First-principles data

The (F_O + V_In) complex in bixbyite In₂O₃ (charge -1, spin 1/2, on the In site with 6 O at a mean 2.19 Å, about C1 symmetry, nucleus: In with 6 O at 2.13 to 2.26 Å, 4.76 Å from the atom with the most spin) was studied in HSE06 (remark: this charge is never the stable one), where its CQ(¹¹⁵In) equals -90.1 MHz, its η equals 0.71, its spin-up minus spin-down electron count in the atom's Voronoi cell equals 0.001 electrons, its s contribution to the site's PAW-sphere spin magnetisation equals -0.001 electrons and its atomic d spin population ρd (PAW sphere) equals 0.001 electrons.
Within r2SCAN on HSE06 geometries, Ir_Ga in GaInO₄Zn in P2/m (Ga and Zn ordered in rows, charge +3, spin 1/2, about Cs symmetry, nucleus: In with 6 O at 2.15 to 2.33 Å, 3.73 Å from the atom with the most spin) is found to have a CQ(¹¹⁵In) of 205 MHz and a spin-up minus spin-down electron count in the atom's Voronoi cell of -0.001 electrons.